According to PBEsol, TiO<sub>2</sub>:Al,H (rutile, 1 Al_Ti + 1 H_i in 8 f.u.) ((101) film strained to lattice-match SnO<sub>2</sub>, minimum-energy configuration among those sampled, P1 space group, ideal rutile coordinate system) (remark: not checked against measurements; for one orientation of the dopants) has an a-axis lattice constant of 4.845 Å, a b-axis lattice constant of 4.706 Å, a c of 2.907 Å, a formula-unit volume of 33.07 Å3 and a largest departure of a unit-cell angle from 90° of 3.5 deg.

According to r²SCAN, an In atom (bonded to 6 O; 3.98 Å from the defect) at an O vacancy holding one H (charge -1; as H on metal; the missing O was bonded to 4 In; nearest metals In at 2.1 Å, In at 2.3 Å, In at 2.3 Å, In at 2.6 Å and Ga at 3.1 Å) in a-In-Ga-O (cation ratio In:Ga = 1:1) (remark: not checked against measurements; a learned potential made the glass; it may ionize in a larger cell; metals trap two of the electrons, and in HSE06 such forms are almost never as stable as charge +1; without the cell's charged background, about 0.2 eV higher per unit of positive charge; with the core hole its sign may differ) has a ΔE<sub>B</sub>(In 1s, initial state) with respect to the pristine-film In average of -0.08 eV and an initial-state indium 1s core-electron binding energy minus that of the same atom without the defect of -0.09 eV.

At the ωB97M-V//ωB97X-D3(BJ) level, the gas-phase dissociative electron attachment e⁻ + CoF2Cl → CoFCl + F⁻ (remark: not checked against measurements) shows a thermochemical threshold E<sub>th</sub>(0 K) of -0.47 eV.

According to r2SCAN+rVV10, single Ni atom on freestanding monolayer 1H-WS<sub>2</sub> with one W and its six coordinating S atoms removed (at the site of strongest binding) has an out-of-plane distance from the center plane of the sheet of 0.00 Å, a Bader effective charge of Ni, positive for electron loss of -0.12 e, a Hirshfeld moment on Ni of 1.00 μB, a M<sub>tot</sub> of 0 μB and a nearest-neighbour Ni–W distance of 2.53 Å.

According to B2GP-PLYP-D3(BJ)//ωB97X-D3(BJ), gaseous RuH(PF3)⁻ (triplet, anion of: hydrido(trifluorophosphine)ruthenium) (remark: the singlet is spin-contaminated, so the true gap is probably about twice this) has an electronic energy of the singlet state with respect to the triplet state of 0.29 eV.

At the r²SCAN level, hcp Ru(10-10) with an ordered adlayer of one H atom per primitive surface cell (cut with its top layer 0.78 Å above the next, primitive surface cell) (remark: not checked against measurements; the layer's order was imposed; the layer has no moiré or disorder to scatter from) shows a share of reflected electrons that change band of 0.47.

According to PBEsol on r2SCAN geometries, the twin-like I3 (T2) stacking fault on (0001) planes in zinc(II) oxide in P6<sub>3</sub>mc has an electron potential-energy step across the fault, towards the cation face of -0.142 eV.

At the CCSD(T)//ωB97X-D3(BJ) level, the gas-phase dissociative electron attachment e⁻ + ZnCl(NMe2) → Zn(NMe2)⁻ + Cl (remark: not checked against measurements) shows a thermochemical threshold E<sub>th</sub>(0 K) of 3.25 eV.

At the transition-state theory on r2SCAN+rVV10 level, the reaction [CH3S]* + Hf(NMe2)4 → NMe2* + [CH3S]Hf(NMe2)3 (Hf(NMe2)4 = tetrakis(dimethylamido)hafnium) at a full inhibitor layer of methanethiol (bound by MeSH → CH3S* + ½ H2; 6.1 per nm²), less one molecule per cell, on bare Cu(111) slab (10 Pa gas pressure, 1.48 nm² cell) (remark: not checked against measurements; with estimated vibrations) shows a log10 of the first-order rate constant for desorption of the gaseous product in s⁻¹ at 250 °C of 8.0 and a log10 of the probability of reaction per gas-surface collision at 250 °C of -11.4.

According to HSE06 on r2SCAN geometries, an O atom (bonded to 1 Ga and 3 Zn at 1.96 to 2.08 Å) in amorphous InGaZnO4 of low density (4.75 g/cm³) (defect-free, quenched sample 4) (remark: such values missed their lab check; a learned potential made the glass) has a ¹⁷O QCC (C_Q) of 1.65 MHz.

According to r2SCAN+rVV10, Y-doped wurtzite GaN with Y on 33.3% of cation sites (Ga<sub>32</sub>Y<sub>16</sub>N<sub>48</sub> SQS (one configuration), (0001) film strained biaxially by -2%, homogeneous +P to -P or reverse switching through the layered hexagonal structure) has an average volume per cation in the transition-state structure of 26.74 Å3, a ratio of lattice constants c/a at the transition state of 1.673 and a calculated bandgap (at the transition state) of 1.83 eV.

At the rev-vdW-DF2 level, a 5-atom Ag cluster on bare Si(100), with buckled dimers (p(2×2)) (lowest form found, unreacted with the surface) (remark: the same calculation in r2SCAN+rVV10 missed its lab check; may include a change of the surface itself) shows an island binding energy per atom with respect to well-separated adatoms (> 0 if bound) of 0.22 eV and an E<sub>detach</sub> (one atom to an isolated adatom) of 0.30 eV.

At the r2SCAN on HSE06 geometries level, Ir on Si's site in α-quartz SiO2 in P3221 (charge -3, spin 1, about C1 symmetry, nucleus: Ir with 4 O at 1.91 to 2.18 Å and 1 Si at 2.23 Å, part of the defect and with the most spin) (remark: the ground state is unsure) shows a local spin population from Voronoi analysis of 1.432 electrons.

At the r2SCAN+rVV10 level, an unsupported (001) nanosheet comprising 8 cationic layers of orthorhombic Pca21-Hf<sub>0.5</sub>Zr<sub>0.5</sub>O<sub>2</sub> (polar c axis, alternating Hf and Zr planes, relaxed in-plane lattice parameters, as-cut areas used, clean surfaces labeled by the as-cut polarization) (remark: not checked against measurements; the film left that phase as it relaxed, and what it became depends on the search) shows a lower principal in-plane strain from the bulk's lattice (positive if tensile) of -6.98 %, a higher principal in-plane strain from the bulk's lattice (positive if tensile) of 6.54 % and an energy gained by relaxing the in-plane lattice of 134.7 meV per cation.

According to r2SCAN on r2SCAN+rVV10 geometries, a surface Zr atom (bonded to 7 O, and to O of the adsorbate; 1.5 Å below the adsorbate-free surface's top heavy atom) beside reacted tBuCOOH (split into C5H9O2 (on Zr) and H (on O)) on surface-hydroxylated m-ZrO<sub>2</sub>(-111) (4.5 OH_br/nm²) (areal coverage of 0.75 per square nanometer) (remark: other products may be lower) has a Bader charge on Zr in the ground state of 2.69 e and an atoms-in-molecules (AIM) charge on Zr with the core vacancy present and its charge counted of 2.72 e.

According to harmonic transition-state theory on RPBE//rev-vdW-DF2, the reaction Al(C<sub>2</sub>H<sub>5</sub>)<sub>3</sub>* + TiCl<sub>4</sub>* → Al(C<sub>2</sub>H<sub>5</sub>)<sub>3</sub>Cl* + TiCl<sub>3</sub>* on the Al-terminated Al<sub>3</sub>Ti(110) surface (remark: only an estimate, as no saddle converged; a reactant or product has no intact minimum) has a lg(k<sub>rev</sub>/s⁻¹) at 300 °C, site-normalised, unit coverages of 0.6.

At the optB88-vdW//rev-vdW-DF2 level, NH<sub>3</sub>(a) → NH<sub>2</sub>(a) + H(a) on the Al-terminated (100) face of RuAl (remark: not checked against measurements) shows a reaction energy E<sub>rxn</sub>, non-interacting separate adsorbates of -0.50 eV.

According to DD-PBE0 on HSE06 geometries, a missing O atom neighboring a missing Si atom (v<sub>O</sub>–v<sub>Si</sub>) in zircon-type hafnium orthosilicate (charge -3, spin 1/2, about Cs symmetry, nucleus: O with 1 Si at 1.62 Å and 2 Hf at 2.14 to 2.24 Å, 2.14 Å from the atom with the most spin) has a ¹⁷O A<sub>iso</sub> of -37.1 MHz, an axial component of the ¹⁷O hyperfine tensor, (A∥ − A<sub>iso</sub>)/2 of -1.60 MHz and a local spin population from Voronoi analysis of 0.018 electrons.

According to rev-vdW-DF2, a layer of adsorbed CH on the Si-terminated IrSi(011) slab (axes labelled so that b < a < c) (in-plane cell area 1.57 nm²) (remark: not checked against measurements; the surface itself rearranges) has an average formation energy per adsorbate at a coverage of 7.6 nm⁻², relative to gas-phase CH<sub>4</sub> and H<sub>2</sub> of 1.69 eV, an average formation energy per adsorbate at a coverage of 10.2 nm⁻², relative to gas-phase CH<sub>4</sub> and H<sub>2</sub> of 1.80 eV, an average formation energy per adsorbate at a coverage of 10.8 nm⁻², relative to gas-phase CH<sub>4</sub> and H<sub>2</sub> of 1.88 eV, an average formation energy per adsorbate at a coverage of 11.4 nm⁻², relative to gas-phase CH<sub>4</sub> and H<sub>2</sub> of 1.94 eV, an average formation energy per adsorbate at a coverage of 12.1 nm⁻², relative to gas-phase CH<sub>4</sub> and H<sub>2</sub> of 1.99 eV and an average formation energy per adsorbate at a coverage of 12.7 nm⁻², relative to gas-phase CH<sub>4</sub> and H<sub>2</sub> of 2.08 eV.

At the scalar-relativistic Hartree-Fock level, an isolated pair of neutral S and Hf atoms (lowest electronic state found, spin-unrestricted) (remark: unlike r2SCAN's) shows a net unpaired electron count at an internuclear distance of 0.25 Å of 2, a net unpaired electron count at an internuclear distance of 1 Å of 4, a net unpaired electron count at an internuclear distance of 1.1 Å of 4 and a net unpaired electron count at an internuclear distance of 1.3 Å of 4.

At the r2SCAN-D4/SMD//B3LYP-D4 level, ZrO<sub>2</sub> etching by aqueous HF<sub>2</sub>⁻ plus NH<sub>4</sub>⁺ (cluster Zr(OH)<sub>3</sub>-OZr(OH)<sub>3</sub>, Zr-O bond broken) (3 additional explicit water molecules, 1 M preassociated etchant, incoming ligand binds to the metal first) (remark: this method missed its lab check; in ωB97M-V/SMD it lies below a neighboring minimum, so is no barrier from that side; includes the metal's uptake of water; the metal may hold too few waters; forms with a further bridge, which can be much lower, were left out) shows a G<sub>rel</sub> of the 3rd TS (Zr-F bond-forming step, T = 25 °C, zero at separated reactants) of -89.2 kJ mol⁻¹ and a Gibbs free energy change at 25 °C on going from the separated reactants to transition state 4 (breaking of the Zr-O bond) of -103.6 kJ mol⁻¹.

At the r²SCAN level, monoclinic (P21/c) HfO2 with Sr on 3.12% of the cation sites and compensating vacancies on 1.56% of the O sites (clamped to the polar phase's (111) plane at +3% biaxial strain, in its own lowest orientation, one quasi-random Hf31SrO63 cell) (remark: not checked against measurements) shows a calculated bandgap (counting any defect levels) of 4.29 eV.

At the ωB97M-V//r2SCAN+rVV10 level, HfCl<sub>4</sub> on the pristine SrO-terminated (001) surface of tetragonal SrTiO<sub>3</sub> (molecular adsorbate, areal density 0.83 nm⁻²) (remark: not checked against measurements; the real surface's reconstruction is left out; a bond of the surface opens) shows an adsorption energy (negative if bound) of -4.73 eV.

According to r2SCAN-D4//ωB97X-D3(BJ), the gas-phase dissociative ionization e⁻ + AlH(nPr) → Al(nPr) + H⁺ + 2 e⁻ (remark: not checked against measurements) has a thermochemical threshold E<sub>th</sub>(0 K) of 15.87 eV.